Crystal  Case  Functional  Remark  Result
dissociation of adsorbed SiBr₃N(CH₃)₂ into adsorbed N(CH₃)₂ and SiBr₃ on the Si-terminated (112) surface of tetragonal MoSi₂  -  RPBE//rev-vdW-DF2  not checked against measurements  reaction energy (each species adsorbed separately) -1.41 eV
surface decomposition of AlCl₃I* to AlCl₂I* + Cl* on the Al termination of Al₃Ta(110)  -  optB88-vdW//rev-vdW-DF2  this method puts whole depositions too far uphill  reaction energy (each species adsorbed separately) -0.73 eV
AlH(N(CH₃)₃)* → Al(N(CH₃)₃)* + H* on Ru(0001)  -  r2SCAN+rVV10//rev-vdW-DF2  this method puts whole depositions too far uphill  reaction energy (each species adsorbed separately) -0.04 eV
reaction NbH2Cp2* → NbH2(Cp)* + (Cp)* on Si-terminated NbSi2(10-12)  -  optB88-vdW//rev-vdW-DF2  this method puts whole depositions too far uphill; the surface itself rearranges  reaction energy (each species adsorbed separately) -0.84 eV
amorphous SiO₂ with a surface F coverage of 4.1 nm⁻²  etch step (*O)SiF3 + HF(g) + NH3(g) → *OH + NH3(g) + SiF4(g) (HF breaking the last Si-O back bond, with NH3 as the proton's relay; once the site has reacted with 1 HF), Si center with bond distances of 1.56, 1.57 and 1.57 Å to F and 1.61 Å to O before reaction, 1.61 Å bond cleaved, 1.45 nm² simulation cell  HSE06-D3(BJ)//r2SCAN+rVV10 with a CCSD(T) cluster correction  not checked against measurements; one patch of a glass that a learned potential made; one site of one small amorphous model; the surface is metastable, as it has a lower form  reaction energy (from the separated reactants to the separated products) -0.19 eV; reaction energy (from the separated reactants to the adsorbed products, before desorption) -1.18 eV; desorption energy of both gaseous products 0.98 eV
Y₂O₃ with an amorphous structure  reaction Y-O + H2O → Y-OH + H-O of one molecule with one Y-O bond, lowest identified by screening such bonds  r2SCAN+rVV10  this method missed its lab check on reaction energies; a learned potential made the glass; the search is unsure in glasses with a metal; the attacked bond doesn't fully break  reaction energy (from the free gas and the empty glass, negative if favourable) -1.60 eV
reaction IrCp(CO)2* + O* → Ir(cyclo[CCHCHCHCH])(CO)2* + OH* on Ir(111)  -  r2SCAN+rVV10//rev-vdW-DF2  this method puts whole depositions too far uphill  reaction energy (each species adsorbed separately) -0.15 eV
hydroxylated monoclinic HfO2(-111), with 2.3 terminal OH and 2.3 bridging OH per nm²  reaction O-HfBr3* + H2O → O-HfBr2(OH)* + HBr (co-reactant's ligand exchange; following O-H* + HfBr4 → O-HfBr3* + HBr; the grafted Hf is bonded to two O and one OH of the surface), 1.31 nm² cell  HSE06-D3(BJ)//r2SCAN+rVV10  not checked against measurements; other bonds change too  reaction energy (from the separated reactants to the separated products) 0.38 eV; reaction energy (from the separated reactants to the adsorbed products, before desorption) -0.27 eV; desorption energy of the gaseous product 0.65 eV
cyclo[C(C)CCHCHCH]* → CCHCHCHCC* on the Al/Ni-terminated (110) surface of NiAl  -  RPBE//rev-vdW-DF2  not checked against measurements  reaction energy (each species adsorbed separately) -0.09 eV
amorphous MoO3 with 4.1 OH per nm² (a model of molybdenum's native oxide)  reaction O-H* + RuO4 → O-RuO3(OH)*, 1.46 nm² cell  HSE06-D3(BJ)//r2SCAN+rVV10  not checked against measurements; one patch of a glass that a learned potential made  reaction energy (from the separated reactants to the adsorbed products) 0.56 eV
surface decomposition of CH₃NCCH₂* to CH₂CNCH₂* + H* on the Al termination of RuAl(100)  -  r2SCAN+rVV10//rev-vdW-DF2  not checked against measurements  reaction energy (each species adsorbed separately) 0.41 eV
decomposition of adsorbed SiH₂Cl to adsorbed SiH₂ and adsorbed Cl on silicon-terminated TiSi(210) (indexed with b < c < a)  -  rev-vdW-DF2  not checked against measurements  reaction energy (each species adsorbed separately) -0.14 eV
RhCl(CO)₂ + AlH₃ → AlH₃Cl + Rh(CO)₂ reaction with all species adsorbed on Al/Rh-terminated RhAl(110)  -  rev-vdW-DF2  this method puts whole depositions too far uphill  reaction energy (each species adsorbed separately) -0.95 eV
SiC (4H polytype, (0001) surface, one H bound to each top Si)  reaction Si-H* + Hf(NMe2)4 → Si-NMe2* + HfH(NMe2)3 (Hf(NMe2)4 = tetrakis(dimethylamido)hafnium), 0.98 nm² surface unit cell  r2SCAN+rVV10  not checked against measurements; on the hexagonally stacked one of this polytype's two terraces  reaction energy (from the separated reactants to the separated products) 0.81 eV
dissociation of CH₃C* into CH₃* and C* on Mo/N-terminated β-Mo₂N(001)  -  r2SCAN+rVV10//rev-vdW-DF2  not checked against measurements  reaction energy (each species adsorbed separately) -0.21 eV
otherwise H-covered Si(110)  reaction GeH2(g) → GeH2* (addition to dangling bonds; the Ge atom bridges the two sites) at two bonded surface atoms (bare Si and bare Si), 1.25 nm² cell  rev-vdW-DF2//r2SCAN+rVV10  not checked against measurements  reaction energy (from the separated reactants to the product) -2.46 eV
surface reaction AlH₃I* → AlH₂I* + H* on the Al-terminated γ-TiAl(110) surface  -  RPBE//rev-vdW-DF2  this method puts whole depositions too far uphill; a bond is so stretched that an adsorbate may be little more than its pieces  reaction energy (each species adsorbed separately) -0.22 eV
amorphous Ta₂O₅ film surface with an areal OH density of 4.7/nm²  reaction [C2H5O]* + Hf(NMe2)4 → NMe2* + [C2H5O]Hf(NMe2)3 (Hf(NMe2)4 = tetrakis(dimethylamido)hafnium) at a full inhibitor layer of ethanol (bound by EtOH + OH* → C2H5O* + H2O; 4.7 per nm²), 1.27 nm² surface unit cell  optB88-vdW//r2SCAN+rVV10  not checked against measurements; in the adsorbed product the ligand only bridges to the surface; one patch of a glass that a learned potential made; the slab has a lower form  reaction energy (from the separated reactants to the adsorbed products) -1.47 eV
otherwise clean Si(001)-2×1, with its top two layers of Ge  reaction Cl* + H* → HCl(g) (recombinative desorption) at neighbouring atoms of two dimers in one row (Ge-Cl and Ge-H), surface cell area 2.36 nm²  HSE06-D3(BJ)//r2SCAN+rVV10  not checked against measurements; a state with two lone dangling bonds may have a lower, spin-polarized form  reaction energy (to the separated products) 1.66 eV; reaction energy (to the adsorbed products, before desorption) 1.24 eV; desorption energy of the gaseous product 0.42 eV
SiH₃I(ads) → SiH₂I(ads) + H(ads) on Ni-terminated δ-Ni₂Si(100) (axes b < a < c)  -  r2SCAN+rVV10//rev-vdW-DF2  not checked against measurements; a pose with a barely broken bond is lower  reaction energy (each species adsorbed separately) -0.39 eV
bare W(110) surface  reaction [S]* + Hf(OiPr)4 → OiPr* + [S]Hf(OiPr)3* (Hf(OiPr)4 = tetraisopropoxohafnium) at a full inhibitor layer of butanethiol (bound by BuSH → C4H9* + S* + ½ H2; 2.7 per nm²), 1.48 nm² surface unit cell  optB88-vdW//r2SCAN+rVV10  not checked against measurements  reaction energy (from the separated reactants to the adsorbed products) -0.56 eV; reaction energy (from the separated reactants to the separated products) 3.96 eV
(110) surface of molybdenum carrying 5.4 Cl per nm² on the terrace  etch step *MoCl3 + *Cl → MoCl4(g) (the Mo is an adatom, and takes Cl from the terrace), surface unit cell of 1.12 nm²  r2SCAN+rVV10  not checked against measurements  reaction energy (to the adsorbed product in its lowest form found) -0.77 eV
otherwise adsorbate-free GaAs(110) surface  reaction CH3* + H* → CH4(g) (recombinative desorption) at two bonded surface atoms (Ga-CH3 and As-H), surface cell area 1.35 nm²  ωB97M-V//r2SCAN+rVV10  not checked against measurements  reaction energy (to the separated products) -0.09 eV; reaction energy (to the adsorbed products, before desorption) -0.30 eV; desorption energy of the gaseous product 0.22 eV
surface reaction Rh(CH₂CHCH₂)(ads) + O(ads) → Rh(ads) + CH₂CH(CH₂)O(ads) on Rh(211)  -  rev-vdW-DF2  this method puts whole depositions too far uphill  reaction energy (each species adsorbed separately) 1.27 eV